Simulation summary

| Compound | Space group | Case | Method | Remark | Result |
|---|---|---|---|---|---|
| wurtzite GaN | P63mc | vacancy of Ga next to a vacancy of N, charge -1, spin 1/2, about C1 symmetry, nucleus: Ga with 4 N at 1.95 Å, 3.49 Å from the atom with the most spin | HSE06 | - | quadrupole coupling eQVzz/h of ⁶⁹Ga 1.70 MHz; field-gradient asymmetry η 0.83; net spin on the atom (in its Voronoi cell) -0.002 electrons; net p spin on the atom (in its PAW sphere) -0.001 electrons |
| InGaZnO4 | P2/m | vacancy of Zn, Ga and Zn ordered in rows, charge +1, spin 1/2, about C1 symmetry, nucleus: Ga with 5 O at 1.86 to 2.07 Å, 2.88 Å from the atom with the most spin | DD-PBE0 on HSE06 geometries | the state is in doubt | quadrupole coupling eQVzz/h of ⁶⁹Ga 31.1 MHz; net spin on the atom (in its Voronoi cell) -0.001 electrons |
| beta-Ga2O3 | C2/m | N on O's site next to a vacancy of O, charge +2, spin 1/2, on the O site with 4 Ga at a mean 2.01 Å and the O site with 3 Ga at a mean 1.87 Å, about C1 symmetry, nucleus: Ga with 3 O at 1.84 to 1.87 Å and 1 N at 1.89 Å, 1.89 Å from the atom with the most spin | HSE06 | - | quadrupole coupling eQVzz/h of ⁶⁹Ga 13.1 MHz; field-gradient asymmetry η 0.61; net spin on the atom (in its Voronoi cell) -0.001 electrons; net s spin on the atom (in its PAW sphere) -0.007 electrons; net p spin on the atom (in its PAW sphere) -0.009 electrons; net d spin on the atom (in its PAW sphere) 0.009 electrons |